Simulation summary

1. MgNiCo3O8 in R-3m: r2SCAN+U computed band-gap energy 1.12 eV
2. RbMgInO3 in Cmcm: HSE06 computed direct gap Eg^dir 3.58 eV, computed band gap including spin-orbit coupling 3.58 eV
3. NaAsTeO5 in P-1: r2SCAN average partial charge on sodium by Bader partitioning 0.90 e, average partial charge on arsenic by Bader partitioning 2.80 e, average partial charge on tellurium by Bader partitioning 2.48 e, average partial charge on oxygen by Bader partitioning -1.24 e
4. Hf2NbBi in P4/mmm: r2SCAN plasma frequency 4.29 eV, Fermi velocity vF (rms) 5.17 ×10⁵ m/s, interconnect figure of merit ρλ 14.5 ×10⁻¹⁶ Ω m², minimum plasma frequency 3.78 eV, largest intraband plasma frequency 5.16 eV, product of resistivity and electron mean free path along the most favourable axis 10.8 ×10⁻¹⁶ Ω m²
5. ThTi2O6 in C2/m: r2SCAN principal component of the electric field gradient at the thorium site 44.6 ×10²¹ V/m², quadrupole asymmetry parameter for thorium 0.92, Th quadrupolar coupling constant CQ (absolute value) 3351 MHz, maximum thorium nuclear quadrupole resonance (NQR) frequency 898 MHz, principal component of the electric field gradient at the titanium site 1.83 ×10²¹ V/m², quadrupole asymmetry parameter for titanium 0.63
6. K2SrZrTe4 in P2/m: r2SCAN+rVV10 minimum Zr–Te interatomic distance 2.92 Å, minimum Sr–Te interatomic distance 3.24 Å, minimum K–Te interatomic distance 3.38 Å
7. Ca6InO8 in Fm-3m: r2SCAN Bader volume averaged over Ca sites 11.8 Å³, Bader volume averaged over In sites 11.5 Å³, Bader volume averaged over O sites 16.7 Å³
8. Pd3Cu2Au2 in C2/m: r2SCAN real relative permittivity (n² − k²) at 633 nm -9.0, Im(ε) at 633 nm 17